## Zr2GeN4 [Pnma]
the learned potential PET-MAD, at its own relaxed structure and not DFT's results
volume V after geometry optimisation with a machine-learned force field: 11.40 Å^3/atom
MLIP formation energy (MLIP-relaxed structures): -1.169 eV atom⁻¹
MLIP energy above competing phases (MLIP-relaxed structures): 99 meV/atom